Calculated properties

Re7CN2 [P-6m2], element: N, hole: whole | r2SCAN, with a whole hole | position of the first maximum in the first derivative of the full-core-hole N K-edge XAS spectrum 399.0 eV | energy of the first absorption maximum at the nitrogen K edge in the full-core-hole (FCH) approximation 401.0 eV | absorption cross-section at the first N K-edge peak with a full core hole 2.095 Mb | photon energy of the most intense N 1s NEXAFS resonance with a full core hole 401.0 eV
Ba4PbMo5O10F20 [P1] | DFT (r2SCAN) | magnetic moment 0.0 Bohr magnetons per atom
rhombohedral molybdenum oxide (MoO₃) [R3c], temperature: 300 | PET-MAD, anharmonic (SCPH), static frequency at 300 K, on a structure that the potential relaxed and DFT didn't | static frequency of the lowest Γ-point optical phonon at 300 K from SCPH with a machine-learned potential 90 cm-1
tetragonal intermetallic Sc₆Ni₂Pd₅Al₁₆ [I4/mmm] | DFT (r2SCAN) | E_form -0.7 eV per atom
monoclinic Ba₅In₃HfTa₃O₁₈ [C2/m] | r2SCANh | E_form -3.0 eV per atom
Y2Ni2Sn [Immm], (112) surface, no spin | DFT (r2SCAN) | specific surface energy 1.1 J/m^2
orthorhombic intermetallic LaCoSn₂ [Cmcm] | DFT (r2SCAN) | highest magnetic moment on any atom 1.30 μB | μ_0M_s 0.00 T | magnitude of the spin polarization at the Fermi level 0.00 % | energy of the lowest non-ferromagnetic order relative to the ferromagnetic state -103 meV per magnetic atom
rhombohedral cobalt nickel gallium antimonide (Co₂Ni₅Ga₄Sb₄) [R3̄m] | DFT (r2SCAN) | crystal density 8.62 g/cm³ | decomposition energy (negative if stable) 47 meV/atom | cohesive energy of the solid 3.86 eV per atom | density of states at the Fermi energy 0.41 per eV per atom